First-principles data

[DFT (r2SCAN)] amorphous In-Ga-Zn oxide (In:Ga:Zn = 2:1:3), O atom (bonded to 1 In and 2 Ga; to 2 In and 2 Ga without the defect; 3.28 Å from the defect) at an O vacancy holding one H (charge -1; as H on metal; the missing O was bonded to 2 In, 1 Ga and 1 Zn; nearest metals In at 2.1 Å, Zn at 2.1 Å, Ga at 2.1 Å, In at 2.2 Å and Zn at 3.3 Å) (remark: such values missed their lab check; a learned potential made the glass; metals trap two of the electrons, and in HSE06 such forms are almost never as stable as charge +1; includes a lasting rearrangement of the glass; the sign means little, as η is near 1): NQCC C_Q for ¹⁷O = -3.00 MHz, electric field gradient asymmetry parameter = 0.96
[PBEsol ΔSCF on r²SCAN+rVV10 geometries] clean monoclinic ZrO2(-111) surface, C atom (bonded to 2 H and 2 C; one of 2 alike) of intact adsorbed Ru(EtCp)2, 0.75 nm⁻² coverage (remark: not checked against measurements): core-level C 1s binding-energy shift (relative to C bonded to 2 H and 2 C in gaseous Ru(EtCp)2) = -0.01 eV
[harmonic transition-state theory on RPBE//rev-vdW-DF2] reaction Mo(N(CH3)2)4* → Mo(N(CH3)2)3* + N(CH3)2* on Mo(110) precovered with 9.1 NH per nm², supercell area of 1.75 nm² (remark: the layer rearranges into a higher form than its reference, and a lower one may exist; the barrier may be too high, as the path starts above the reactants' lowest state; may be too fast, as any rise to the separated fragments isn't counted; the reactant is unbound in this method, so this means little): decadic logarithm of the forward rate coefficient in s⁻¹ at 200 °C = 3.5, decadic logarithm of the forward rate coefficient in s⁻¹ at 300 °C = 5.0, decadic logarithm of the forward rate coefficient in s⁻¹ at 400 °C = 6.1
[r²SCAN+rVV10] AlN with dual cation substitution by Ca (8.33%) and Zr (8.33%) in the layered-hexagonal (h-BN-type) phase, layers held planar, zero pressure, one Al40Ca4Zr4N48 SQS: average QTAIM atomic charge of Al = 2.51 e, average QTAIM atomic charge of Ca = 1.39 e, average QTAIM atomic charge of Zr = 2.32 e, average QTAIM atomic charge of N = -2.40 e
[DFT (PBEsol)] interstitial hydrogen at the coincidence boundary between NiAl(110) and the Si-terminated (111) surface of 3C-SiC, interfacial solute density of one atom per 1.16 nm², 10:14 surface cells in coincidence at 10.9°, SiC side strained by 1.4% and -0.6% (remark: the same calculation in r2SCAN missed its lab check; an idealized interface, with no sites tried inside the SiC): Rice-Wang change in cleavage work per impurity atom (negative when embrittling), impurity left on the NiAl side of the cleaved interface = -0.51 eV
[HSE06 on r²SCAN geometries] ZnO:Hf (P63mc, [Hf] = 2.6×10²¹ cm⁻³, 6.25% of Zn sites), periodically repeated neutral dopants, lattice constants fixed at the undoped r2SCAN values, no SOC (remark: this method missed its lab check): calculated band-gap change ΔEg for jellium electron doping of the pure host to the same carrier concentration = -0.489 eV, absorption-edge upshift ΔE (undoped host + jellium, same electron concentration n) = 2.499 eV, optical effective mass for the same electron doping modelled by a uniform neutralising background instead of dopants = 0.632 m_0, unscreened Drude plasma energy with the dopants replaced by jellium at the same free-electron density = 3.40 eV
[r²SCAN+rVV10] HfCl4/GaP(110), clean surface, 0.80 intact molecules per nm²: sum of the net atomic Bader charges over the adsorbate = -0.09 e, vacuum-level change caused by the adsorbate = 0.47 eV
[LC-ωPBE-D3(BJ)/SMD//B3LYP-D4] the aqueous cleavage of the Si-O bond of Si(OH)-O at a corner of the cage Si4O6, whose other corners bear H (a cluster model of SiO2) by water, 3 further explicit waters, in pure water, associative path (remark: this method missed its lab check): activation free energy at 25 °C (largest rise from the reactants or any earlier minimum) = 61.4 kJ/mol, base-10 logarithm of the per-bond Eyring rate (s⁻¹) in neat water at 25 °C = 2.0